Relaxed structures from a DFT study of interstitial B at the 90° Shockley partial in Ge (Fd-3m)

They can include metastable forms and reference structures, such as a clean host or a free molecule. Learned potentials proposed many of the starting structures, and made any amorphous part.

The defect in the dipole's cell (BGe576, charge -1), relaxed in r2SCAN:
577
Lattice="19.6782 -19.7375 0.0104 21.9969 19.7375 -0.0297 0 0 16.0607" pbc="T T T"
Ge 20.507 -16.856 0.019
Ge 22.787 -16.02 0.016
Ge 15.738 -13.564 0.014
Ge 22.695 -13.563 0.011
Ge 18.056 -12.736 0.015
Ge 24.972 -12.7 0.008
Ge 11.01 -10.311 0.018
Ge 18.024 -10.268 0.011
Ge 24.939 -10.262 0.003
Ge 20.345 -9.447 0.008
Ge 20.376 -6.985 0.009
Ge 29.547 -6.25 0.007
Ge 15.731 -6.159 0.003
Ge 22.7 -6.159 0.004
Ge 8.613 -6.149 0.011
Ge 29.594 -3.834 -0.002
Ge 8.528 -3.671 0
Ge 15.834 -3.689 0.004
Ge 22.812 -3.698 0.006
Ge 36.287 -3.749 0.001
Ge 3.828 -2.878 0.024
Ge 18.207 -2.877 0.003
Ge 25.139 -2.861 -0.003
Ge 31.834 -2.926 0.049
Ge 18.524 -0.423 0.01
Ge 38.279 -0.42 -0.017
Ge 1.139 0.416 0.04
Ge 20.86 0.418 -0.007
Ge 35.517 2.832 -0.001
Ge 7.677 2.918 -0.003
Ge 21.159 2.871 0.003
Ge 14.361 3.022 0.017
Ge 30.658 3.476 0.024
Ge 23.51 3.696 0.003
Ge 37.824 3.707 -0.004
Ge 16.662 3.771 0.004
Ge 30.676 6.009 0.012
Ge 16.721 6.209 0.006
Ge 23.616 6.159 0
Ge 33.006 6.917 -0.008
Ge 19.027 7.014 -0.001
Ge 25.961 6.961 0.004
Ge 25.987 9.433 -0.001
Ge 12.157 9.466 -0.016
Ge 19.045 9.463 0.002
Ge 28.321 10.248 0.01
Ge 14.448 10.287 0.022
Ge 21.35 10.286 -0.005
Ge 21.311 12.744 -0.006
Ge 28.292 12.729 -0.003
Ge 16.697 13.545 -0.002
Ge 23.618 13.565 -0.009
Ge 23.521 16.025 -0.009
Ge 18.873 16.852 -0.007
Ge 3.502 -0.413 0.088
Ge 7.953 0.449 0.074
Ge 14.407 12.729 0.054
Ge 13.923 0.644 0.276
Ge 11.605 0.651 1.308
B 32.729 -0.294 1.586
Ge 11.046 3.004 1.843
Ge 12.197 -6.086 1.944
Ge 12.234 -3.579 1.876
Ge 29.011 -0.488 1.939
Ge 34.738 -0.502 1.884
Ge 8.72 7.073 1.938
Ge 17.047 -16.848 2.025
Ge 19.342 -16.012 2.027
Ge 19.239 -13.554 2.02
Ge 26.128 -13.525 2
Ge 14.515 -12.791 2.023
Ge 21.54 -12.729 2.016
Ge 14.507 -10.296 2.012
Ge 21.505 -10.271 2.013
Ge 28.378 -10.242 1.981
Ge 16.844 -9.46 2.021
Ge 30.694 -9.486 2.004
Ge 9.841 -9.446 2.025
Ge 23.807 -9.436 2.013
Ge 30.677 -7.067 2.008
Ge 16.876 -6.981 2.023
Ge 23.836 -6.983 2.011
Ge 9.845 -6.934 2.013
Ge 19.22 -6.167 2.018
Ge 26.146 -6.163 2.001
Ge 5.035 -3.691 2.036
Ge 19.328 -3.7 2.022
Ge 26.249 -3.706 2
Ge 21.675 -2.873 2.009
Ge 28.578 -2.933 2.015
Ge 35.15 -2.932 2.015
Ge 7.356 -2.828 2.045
Ge 14.678 -2.816 1.988
Ge 21.955 -0.417 2.005
Ge 17.49 0.426 2.038
Ge 24.322 0.4 1.953
Ge 39.367 0.425 1.991
Ge 4.269 2.887 2.017
Ge 17.721 2.884 2.014
Ge 24.665 2.851 2
Ge 34.201 3.534 2.017
Ge 27.07 3.621 1.994
Ge 20.043 3.709 2.01
Ge 6.514 3.77 1.982
Ge 13.275 3.902 1.998
Ge 27.138 6.106 1.999
Ge 34.175 6.051 2
Ge 20.148 6.167 2.006
Ge 13.301 6.307 2.009
Ge 29.507 6.885 2.024
Ge 15.608 7.047 2.011
Ge 22.47 6.995 2.004
Ge 29.516 9.4 2.008
Ge 15.605 9.477 2.017
Ge 22.5 9.457 2.003
Ge 17.899 10.294 2.006
Ge 24.824 10.277 2.001
Ge 17.855 12.74 2.004
Ge 24.795 12.745 2.001
Ge 20.145 13.566 2
Ge 27.117 13.576 2.002
Ge 20.042 16.017 1.994
Ge 22.325 16.85 1.994
Ge 22.015 19.313 2.002
Ge 32.933 -6.174 2.078
Ge 32.868 -3.718 2.12
Ge 15.177 -0.384 2.083
Ge 4.676 0.435 2.093
Ge 31.778 2.69 2.121
Ge 7.09 -0.356 2.2
Ge 31.252 0.267 2.807
Ge 11.744 -0.356 3.61
Ge 11.131 -2.765 3.911
Ge 27.725 0.329 3.887
Ge 35.86 0.38 3.899
Ge 9.891 3.857 3.864
Ge 9.877 6.281 3.921
Ge 20.516 -16.85 4.034
Ge 22.795 -16.01 4.034
Ge 15.741 -13.573 4.026
Ge 22.693 -13.559 4.025
Ge 18.058 -12.742 4.027
Ge 24.98 -12.728 4.017
Ge 11.009 -10.308 4.029
Ge 18.026 -10.277 4.023
Ge 24.939 -10.284 4.015
Ge 20.346 -9.455 4.021
Ge 27.231 -9.464 3.998
Ge 13.336 -9.43 4.011
Ge 20.377 -6.994 4.02
Ge 27.228 -7.037 4.01
Ge 13.351 -6.925 3.987
Ge 29.538 -6.305 4.016
Ge 22.696 -6.163 4.017
Ge 8.684 -6.06 4.03
Ge 15.712 -6.13 4.028
Ge 29.547 -3.901 4.033
Ge 22.803 -3.706 4.011
Ge 36.307 -3.737 4.021
Ge 15.787 -3.648 4.035
Ge 8.672 -3.538 4.024
Ge 3.799 -2.888 4.032
Ge 18.18 -2.862 4.03
Ge 25.127 -2.885 4.003
Ge 3.477 -0.423 4.038
Ge 25.382 -0.43 3.975
Ge 38.233 -0.42 3.977
Ge 1.148 0.423 4.015
Ge 20.852 0.42 4.036
Ge 28.188 2.773 4.034
Ge 35.518 2.838 4.007
Ge 14.297 2.91 3.981
Ge 21.165 2.873 4.014
Ge 7.627 3.016 4.016
Ge 16.608 3.717 4.016
Ge 23.516 3.699 4.001
Ge 37.829 3.7 4.001
Ge 16.7 6.171 4.014
Ge 23.624 6.165 4.005
Ge 33.005 6.919 4.013
Ge 19.01 6.99 4.01
Ge 25.972 6.974 3.997
Ge 12.164 7.075 4.014
Ge 19.034 9.444 4.007
Ge 12.155 9.494 4.019
Ge 26.005 9.454 4.002
Ge 14.458 10.279 4.022
Ge 21.339 10.274 4.01
Ge 28.346 10.283 4.004
Ge 14.426 12.711 4.037
Ge 21.302 12.732 4.006
Ge 28.34 12.783 4.001
Ge 16.704 13.553 4.013
Ge 23.607 13.554 4.005
Ge 23.501 16.013 4
Ge 18.89 16.856 4.001
Ge 18.487 -0.407 4.09
Ge 14.038 0.447 4.064
Ge 30.637 3.541 4.136
Ge 30.656 6.055 4.072
Ge 31.755 -2.967 4.228
Ge 8.059 0.628 4.301
Ge 31.149 -0.678 5.043
Ge 10.366 0.642 5.345
Ge 28.809 -0.662 5.832
Ge 10.927 2.984 5.872
Ge 17.032 -16.86 6.043
Ge 19.332 -16.025 6.043
Ge 19.23 -13.566 6.038
Ge 26.126 -13.51 6.039
Ge 14.559 -12.738 6.032
Ge 21.533 -12.742 6.036
Ge 14.53 -10.261 6.017
Ge 21.491 -10.286 6.032
Ge 28.386 -10.257 6
Ge 23.793 -9.461 6.024
Ge 30.686 -9.461 6.035
Ge 9.838 -9.447 6.037
Ge 16.862 -9.444 6.028
Ge 16.89 -6.975 6.024
Ge 23.806 -7.016 6.027
Ge 30.679 -7.041 6.043
Ge 9.843 -6.941 6.035
Ge 19.231 -6.164 6.025
Ge 26.109 -6.215 6.02
Ge 12.191 -6.092 6.011
Ge 26.15 -3.784 6.027
Ge 5.017 -3.714 6.027
Ge 19.34 -3.702 6.024
Ge 12.22 -3.588 5.987
Ge 28.446 -3.05 6.019
Ge 21.686 -2.872 6.019
Ge 35.171 -2.917 6.03
Ge 7.319 -2.825 6.02
Ge 21.979 -0.418 6.023
Ge 34.92 -0.447 5.973
Ge 24.313 0.421 5.992
Ge 39.389 0.417 5.976
Ge 4.276 2.899 6.029
Ge 17.706 2.878 6.028
Ge 24.638 2.872 6.016
Ge 13.237 3.745 5.998
Ge 20.038 3.702 6.019
Ge 27.016 3.673 6.004
Ge 34.331 3.674 6.039
Ge 6.525 3.793 6.044
Ge 27.114 6.145 6.014
Ge 34.237 6.147 6.02
Ge 13.271 6.191 6.004
Ge 20.144 6.164 6.018
Ge 8.735 7.048 5.957
Ge 15.575 7.002 6.019
Ge 22.47 6.985 6.014
Ge 29.468 6.956 6.038
Ge 15.59 9.445 6.025
Ge 22.499 9.448 6.014
Ge 29.499 9.445 6.023
Ge 17.892 10.262 6.013
Ge 24.823 10.263 6.011
Ge 17.86 12.707 6.005
Ge 24.789 12.73 6.008
Ge 20.146 13.559 6.013
Ge 27.109 13.556 6.008
Ge 20.054 16.015 6.007
Ge 22.338 16.852 6.011
Ge 22.064 19.322 6.003
Ge 32.98 -6.269 6.078
Ge 32.958 -3.852 6.133
Ge 14.632 -2.814 6.069
Ge 6.81 -0.386 6.126
Ge 4.509 0.431 6.068
Ge 17.316 0.433 6.1
Ge 32.008 2.805 6.149
Ge 14.892 -0.345 6.206
Ge 32.672 0.412 6.521
Ge 10.23 -0.389 7.623
Ge 10.851 -2.802 7.918
Ge 27.835 0.351 7.874
Ge 9.892 3.841 7.913
Ge 20.519 -16.854 8.05
Ge 22.796 -16.016 8.047
Ge 15.739 -13.566 8.046
Ge 22.702 -13.558 8.042
Ge 18.057 -12.737 8.047
Ge 24.979 -12.691 8.039
Ge 11.008 -10.298 8.049
Ge 18.022 -10.27 8.042
Ge 24.95 -10.249 8.034
Ge 13.345 -9.454 8.027
Ge 20.343 -9.45 8.04
Ge 27.251 -9.431 8.009
Ge 13.377 -6.965 8.003
Ge 20.369 -6.987 8.04
Ge 27.269 -6.991 8.025
Ge 15.731 -6.157 8.034
Ge 22.691 -6.163 8.035
Ge 29.579 -6.193 8.046
Ge 8.611 -6.145 8.04
Ge 36.329 -3.792 8.01
Ge 8.527 -3.669 8.03
Ge 15.834 -3.687 8.034
Ge 22.789 -3.701 8.038
Ge 18.206 -2.875 8.033
Ge 25.115 -2.879 8.03
Ge 18.525 -0.421 8.04
Ge 25.449 -0.428 7.967
Ge 38.353 -0.434 8.003
Ge 20.863 0.42 8.021
Ge 36.041 0.366 7.965
Ge 28.192 2.811 7.986
Ge 35.536 2.811 8.044
Ge 7.676 2.916 8.027
Ge 21.155 2.874 8.031
Ge 14.361 3.02 8.047
Ge 23.505 3.7 8.028
Ge 37.836 3.705 8.034
Ge 16.662 3.773 8.032
Ge 30.644 6.094 8.034
Ge 16.721 6.21 8.03
Ge 23.612 6.163 8.028
Ge 9.867 6.263 7.966
Ge 32.998 6.934 8.022
Ge 12.167 7.036 8.007
Ge 19.028 7.014 8.026
Ge 25.956 6.967 8.027
Ge 25.983 9.439 8.026
Ge 12.16 9.456 8.014
Ge 19.045 9.463 8.026
Ge 14.463 10.248 8.043
Ge 21.352 10.283 8.022
Ge 28.316 10.258 8.034
Ge 21.314 12.739 8.02
Ge 28.288 12.736 8.024
Ge 16.721 13.511 8.013
Ge 23.621 13.561 8.019
Ge 23.525 16.021 8.018
Ge 18.902 16.835 8.018
Ge 29.613 -3.748 8.052
Ge 3.832 -2.882 8.052
Ge 3.518 -0.415 8.117
Ge 1.164 0.418 8.071
Ge 7.95 0.447 8.105
Ge 30.612 3.596 8.056
Ge 14.439 12.675 8.07
Ge 31.931 -2.982 8.166
Ge 13.924 0.643 8.306
Ge 32.528 -0.649 8.728
Ge 11.606 0.65 9.338
Ge 34.809 -0.633 9.815
Ge 12.234 -3.576 9.907
Ge 11.046 3.002 9.873
Ge 26.127 -13.528 10.031
Ge 21.542 -12.73 10.047
Ge 14.502 -10.3 10.042
Ge 21.505 -10.272 10.043
Ge 28.377 -10.249 10.013
Ge 30.69 -9.498 10.029
Ge 23.807 -9.437 10.043
Ge 30.682 -7.081 10.036
Ge 23.831 -6.986 10.041
Ge 9.844 -6.927 10.044
Ge 19.217 -6.168 10.05
Ge 26.139 -6.167 10.031
Ge 12.197 -6.082 9.975
Ge 26.227 -3.715 10.033
Ge 35.228 -3.028 10.041
Ge 21.668 -2.872 10.046
Ge 14.679 -2.814 10.02
Ge 28.739 -0.451 9.965
Ge 21.958 -0.416 10.035
Ge 24.326 0.409 9.997
Ge 39.407 0.422 10.017
Ge 4.27 2.885 10.05
Ge 17.721 2.889 10.046
Ge 24.656 2.861 10.029
Ge 34.173 3.518 10.031
Ge 27.052 3.642 10.026
Ge 20.045 3.711 10.043
Ge 6.513 3.767 10.014
Ge 13.276 3.898 10.028
Ge 34.161 6.044 10.024
Ge 27.129 6.125 10.028
Ge 20.146 6.171 10.038
Ge 13.303 6.302 10.039
Ge 15.612 7.036 10.042
Ge 22.47 6.994 10.037
Ge 8.718 7.067 9.969
Ge 29.506 9.428 10.041
Ge 22.499 9.457 10.036
Ge 17.905 10.283 10.037
Ge 24.823 10.275 10.034
Ge 17.866 12.726 10.036
Ge 24.793 12.743 10.034
Ge 20.154 13.555 10.031
Ge 27.116 13.574 10.037
Ge 20.056 16.005 10.025
Ge 22.335 16.845 10.025
Ge 22.044 19.31 10.03
Ge 17.063 -16.855 10.055
Ge 19.352 -16.013 10.057
Ge 19.242 -13.556 10.051
Ge 14.505 -12.799 10.051
Ge 16.84 -9.464 10.052
Ge 9.838 -9.437 10.057
Ge 16.873 -6.983 10.054
Ge 32.975 -6.302 10.109
Ge 5.033 -3.693 10.069
Ge 19.322 -3.699 10.055
Ge 28.54 -2.916 10.061
Ge 7.355 -2.829 10.077
Ge 15.18 -0.382 10.115
Ge 4.676 0.433 10.13
Ge 17.494 0.43 10.07
Ge 31.695 2.769 10.116
Ge 29.489 6.928 10.06
Ge 15.614 9.462 10.051
Ge 32.969 -3.889 10.153
Ge 7.09 -0.357 10.233
Ge 31.026 0.37 10.284
Ge 11.744 -0.356 11.641
Ge 11.13 -2.765 11.942
Ge 35.839 0.352 11.879
Ge 9.89 3.853 11.895
Ge 24.98 -12.728 12.048
Ge 24.939 -10.284 12.046
Ge 27.23 -9.463 12.027
Ge 13.335 -9.43 12.04
Ge 20.376 -6.995 12.05
Ge 27.23 -7.035 12.038
Ge 13.351 -6.924 12.017
Ge 29.538 -6.303 12.034
Ge 22.695 -6.162 12.047
Ge 29.568 -3.897 12.046
Ge 22.802 -3.704 12.045
Ge 25.124 -2.878 12.04
Ge 25.373 -0.423 12.033
Ge 38.228 -0.431 11.965
Ge 27.707 0.352 12.021
Ge 35.501 2.819 12.01
Ge 14.297 2.911 12.013
Ge 21.168 2.875 12.048
Ge 7.626 3.014 12.048
Ge 23.52 3.697 12.042
Ge 37.819 3.684 12.017
Ge 23.625 6.165 12.041
Ge 9.876 6.276 11.952
Ge 33 6.921 12.04
Ge 19.01 6.992 12.047
Ge 25.973 6.973 12.038
Ge 12.164 7.068 12.042
Ge 19.033 9.446 12.047
Ge 12.155 9.484 12.046
Ge 26.003 9.453 12.038
Ge 21.34 10.273 12.046
Ge 28.345 10.283 12.049
Ge 21.301 12.731 12.045
Ge 28.339 12.782 12.04
Ge 23.606 13.553 12.041
Ge 23.5 16.011 12.037
Ge 18.906 16.848 12.031
Ge 20.517 -16.852 12.067
Ge 22.795 -16.011 12.066
Ge 15.734 -13.585 12.051
Ge 22.693 -13.56 12.056
Ge 18.053 -12.749 12.054
Ge 11.008 -10.307 12.057
Ge 18.024 -10.282 12.053
Ge 20.344 -9.457 12.05
Ge 8.682 -6.06 12.064
Ge 15.712 -6.129 12.059
Ge 36.338 -3.776 12.073
Ge 15.787 -3.647 12.068
Ge 8.67 -3.538 12.057
Ge 31.81 -3.019 12.137
Ge 3.798 -2.89 12.067
Ge 18.18 -2.86 12.064
Ge 3.475 -0.425 12.077
Ge 18.496 -0.405 12.121
Ge 1.145 0.421 12.058
Ge 14.038 0.448 12.095
Ge 20.867 0.42 12.075
Ge 28.167 2.797 12.065
Ge 16.609 3.718 12.051
Ge 30.643 6.083 12.094
Ge 16.7 6.173 12.053
Ge 14.467 10.246 12.065
Ge 14.447 12.665 12.094
Ge 16.719 13.522 12.054
Ge 30.602 3.588 12.151
Ge 8.058 0.626 12.335
Ge 31.264 -0.651 12.477
Ge 10.366 0.642 13.378
Ge 29.049 -0.631 13.826
Ge 10.927 2.984 13.904
Ge 14.53 -10.263 14.045
Ge 28.383 -10.26 14.028
Ge 26.123 -6.187 14.045
Ge 12.191 -6.094 14.042
Ge 26.196 -3.744 14.05
Ge 12.22 -3.589 14.018
Ge 28.507 -3.006 14.037
Ge 35.156 -2.928 14.046
Ge 34.936 -0.467 13.966
Ge 39.336 0.409 14.007
Ge 13.237 3.747 14.03
Ge 34.318 3.669 14.042
Ge 34.238 6.141 14.042
Ge 13.27 6.193 14.037
Ge 8.733 7.046 13.986
Ge 22.472 6.984 14.05
Ge 22.499 9.447 14.049
Ge 24.824 10.261 14.048
Ge 24.789 12.73 14.044
Ge 27.108 13.556 14.045
Ge 22.332 16.854 14.048
Ge 22.029 19.321 14.035
Ge 17.019 -16.862 14.067
Ge 19.322 -16.029 14.07
Ge 19.227 -13.567 14.067
Ge 26.125 -13.512 14.07
Ge 14.558 -12.741 14.057
Ge 21.531 -12.741 14.064
Ge 21.494 -10.282 14.061
Ge 9.839 -9.454 14.07
Ge 23.797 -9.452 14.053
Ge 30.685 -9.467 14.057
Ge 16.862 -9.445 14.057
Ge 30.673 -7.05 14.062
Ge 16.892 -6.976 14.054
Ge 23.819 -7.002 14.054
Ge 9.844 -6.946 14.067
Ge 32.966 -6.253 14.095
Ge 19.233 -6.164 14.056
Ge 32.928 -3.833 14.132
Ge 5.016 -3.714 14.062
Ge 19.345 -3.702 14.056
Ge 21.692 -2.871 14.056
Ge 7.317 -2.826 14.053
Ge 14.631 -2.814 14.101
Ge 21.994 -0.418 14.068
Ge 4.506 0.431 14.103
Ge 17.318 0.433 14.131
Ge 24.333 0.411 14.066
Ge 32.673 0.384 14.063
Ge 32.009 2.775 14.078
Ge 4.274 2.898 14.062
Ge 17.707 2.878 14.061
Ge 24.646 2.865 14.057
Ge 20.04 3.701 14.053
Ge 27.025 3.665 14.061
Ge 6.524 3.791 14.075
Ge 27.12 6.137 14.055
Ge 20.145 6.164 14.053
Ge 29.481 6.93 14.093
Ge 15.574 7.003 14.061
Ge 15.588 9.446 14.079
Ge 29.504 9.427 14.065
Ge 17.89 10.265 14.058
Ge 17.856 12.711 14.062
Ge 20.141 13.564 14.051
Ge 20.047 16.022 14.052
Ge 6.808 -0.386 14.162
Ge 14.893 -0.345 14.236
Ge 10.232 -0.39 15.655
Ge 10.851 -2.804 15.949
Ge 27.989 0.306 15.909
Ge 9.893 3.845 15.944
Ge 27.236 -9.449 16.036
Ge 13.377 -6.97 16.032
Ge 31.528 -0.478 15.994
Ge 25.531 -0.419 16.028
Ge 35.947 0.383 16.009
Ge 28.225 2.776 16.027
Ge 9.868 6.267 15.996
Ge 12.166 7.044 16.039
Ge 13.345 -9.46 16.056
Ge 27.243 -7.018 16.05
